Within r2SCAN+SOC, Cu3Si (Fm-3m, no. 225) is found to have a near-Fermi-level density of states (DOS, window half-width ≈ 0.2 eV) of 0.214 states/eV per atom.
Within PBEsol, SnHf3O2 (C2/m, no. 12) is found to have a compression modulus of 156 GPa.
Within PBEsol, Y3Ni3Mg2N2 (R-3m) (remark: doubtful: the cell is unstable against strain in DFT) is found to have a second-order elastic constant C11 of 83.88 GPa, a second-order elastic constant C12 of 100.2 GPa, a second-order elastic constant C13 of 69.36 GPa, a second-order elastic constant C33 of 190.5 GPa and a second-order elastic constant C44 of 7.55 GPa.
Within HSE06, scheelite-type VYO4 (I41/a, no. 88) ((100) biaxial strain, ε∥ = +2.4%, ε⊥ = 0) (remark: doubtful: two programs disagree under PBEsol) is found to have an E_strain of 12.82 meV per atom.
Pd2PtCo (I-4m2, no. 119) (at the lattice parameters of CoPtNi2) was studied in HSE06 (remark: doubtful: the run may have ended in a false, metastable or unconverged electronic or spin state), where its near-Fermi-level density of states (DOS, window half-width ≈ 0.2 eV) equals 0.653 states/eV per atom and its spin polarization near the Fermi level equals -55.06 %.
Within RPA@r2SCAN, Co2Ru4NbTa (Pmm2, no. 25) is found to have an enthalpy of formation of -0.14 eV/atom.
Within r2SCAN+D3(BJ), C5H8NO3PS (P21/c) (at 1.5 GPa) is found to have a theoretical min. direct gap of 2.765 eV.
wolframite-type WMgO4 (P2/c, no. 13) ((001) biaxial strain, ε∥ = +1%, ε⊥ = 0) was studied in PBEsol (remark: doubtful), where its harmonic mean of the directional hole effective masses equals 2.491 m_0.
BiLiCs2I6 (Fm-3m, no. 225) was studied in HSE06, where its theoretical min. direct gap equals 3.133 eV.
Within PBE0-1/3, Sr2HfZrF12 (C222) is found to have a theoretical min. direct gap of 10.70 eV.
Within r2SCAN, Pd4SrO8 (R-3m, no. 166) is found to have an atomic volume of 15.1 Å³ per atom.
Within r2SCAN, PtFe4Mn4 (I4/mmm, no. 139) is found to have a theoretical band-gap energy of 0.00 eV.
Within PBEsol, Ga5N2P2As (Imm2, no. 44) is found to have an isotropic aggregate VS of 3.413 km s⁻¹ and a Debye temperature (elastic) of 443.4 K.
Pb2SrBaSe4 (P2/m, no. 10) was studied in LDA, where its theoretical min. direct gap equals 1.247 eV.
Within PBEsol, PbNi5As (P4/mmm, no. 123) is found to have an enthalpy of formation of -0.06 eV/atom.
Within PET-OMat-S (machine-learned potential), Ti4Zr3HfGe4 (Amm2, no. 38) ((010) biaxial strain, ε∥ = -3.6%, ε⊥ = 0) is found to have an E_strain of 51.81 meV per atom and a ⟨σ∥⟩ (tension positive) of -14.03 GPa.
Within BEEF-vdW, NiFeCu2Zr8 (P422, no. 89) (shear strain of +3.6% between the [001] and [110] directions) is found to have a near-Fermi-level density of states (DOS, window half-width ≈ 0.4 eV) of 1.257 states/eV per atom.
GaScY6N8 (P2/m, no. 10) was studied in MACE-MPA-0 (machine-learned potential), where its atomic volume equals 13.8 Å³ per atom.
FeSi (Pm-3m, no. 221) (+1% (111) biaxial strain) was studied in r2SCAN+rVV10 (remark: doubtful: the k-mesh, or the interpolation on it, may be too coarse), where its near-Fermi-level density of states (DOS, window half-width ≈ 0.2 eV) equals 0.271 states/eV per atom and its average Fermi velocity equals 1.494 10⁵ m/s.
Within GFN1-xTB (tight binding), ReNb8 (I4/mmm, no. 139) is found to have a compression modulus of 100 GPa.
Within r2SCAN, W5V3 (Im-3m, no. 229) (+2.4% [111] uniaxial strain) is found to have an atomic volume of 15.0 Å³ per atom.
Al6RuCo5 (Cmmm, no. 65) (at the lattice parameters of Rh5RuAl6) was studied in r2SCAN, where its near-Fermi-level density of states (DOS, window half-width ≈ 0.4 eV) equals 0.355 states/eV per atom, its shear modulus (VRH average) equals 98.20 GPa, its aggregate Young's modulus Y (VRH) equals 228.8 GPa, its νH equals 0.165, its polycrystalline longitudinal sound velocity equals 6.464 km s⁻¹ and its isotropic aggregate VS equals 4.094 km s⁻¹.
Ca3Ag2Ga (P4/mmm) (+2% biaxial strain in the (100) plane, other dimensions held) was studied in OFR2, where its near-Fermi-level density of states (DOS, window half-width ≈ 0.2 eV) equals 0.603 states/eV per atom.
Within HSEsol, Sb4S3 (R-3m, no. 166) (-1% (0001) biaxial strain) is found to have a theoretical band-gap energy of 0.00 eV.